crystal & system & theory & remark & result \\
\hline
a free-standing (111) film of 3 cation layers cut from polar orthorhombic (Pca21) ZrO2 & polar axis c, bare & r2SCAN+rVV10 & not checked against measurements & average cation Bader charge in cation layer 1 (counted from the positive polar surface) 2.64 e; average cation Bader charge in cation layer 2 (counted from the positive polar surface) 2.68 e; average cation Bader charge in cation layer 3 (counted from the positive polar surface) 2.65 e \\
t-Hf$_{0.5}$Zr$_{0.5}$O$_2$ (110) slab in vacuum (P42/nmc, 4 cation layers) & hafnium and zirconium occupying alternate planes, nothing adsorbed, symmetry not allowed to lower, indexed using cell edges of 3.6, 3.6 and 5.2 Å & r2SCAN+rVV10 & not checked against measurements; keeps its phase only while its symmetry is held & mean cation q$_{Bader}$ (cation layer 1 from the surface, two-face average) 2.60 e; mean cation q$_{Bader}$ (cation layer 2 from the surface, two-face average) 2.66 e \\
a free-standing (001) film of 7 cation layers cut from polar orthorhombic (Pca21) HfO2 & polar axis c, bare, faces named by its polarization as cut & r2SCAN+rVV10 & not checked against measurements; the film left that phase as it relaxed, and what it became depends on the search & average cation Bader charge in cation layer 1 (counted from the positive polar surface) 2.59 e; average cation Bader charge in cation layer 2 (counted from the positive polar surface) 2.65 e; average cation Bader charge in cation layer 3 (counted from the positive polar surface) 2.65 e; average cation Bader charge in cation layer 4 (counted from the positive polar surface) 2.65 e; average cation Bader charge in cation layer 5 (counted from the positive polar surface) 2.65 e; average cation Bader charge in cation layer 6 (counted from the positive polar surface) 2.63 e \\